Formula & Method & Activation barrier from the adsorbed reactant [eV] \\
\hline
surface reaction CH$_{3}$C(O)O_ads → CH$_{2}$C(O)O_ads + H_ads on single-crystal Rh(111) & RPBE//rev-vdW-DF2 & 1.43 \\